Computed values

## sapphire (Al2O3), C-Zn pair (C(Al)–Zn(Al)), charge +1, spin 1/2, about C1 symmetry, nucleus: Al with 6 O at 1.83 to 1.99 Å, 1.83 Å from the atom with the most spin
PBEsol on HSE06 geometries results
remark: the isotropic part lacks core polarization
a_iso(²⁷Al): -18.7 MHz
b(²⁷Al) = (A_∥ − A_iso)/2: 0.79 MHz

## AlN, S-on-N substitution (S(N)), charge 0, spin 1/2, about Cs symmetry, nucleus: Al with 4 N at 1.90 to 1.93 Å, 2.66 Å from the atom with the most spin, mean of 2 alike
DD-PBE0 on HSE06 geometries results
remark: the isotropic part lacks core polarization
a_iso(²⁷Al): 13.2 MHz
b(²⁷Al) = (A_∥ − A_iso)/2: 9.47 MHz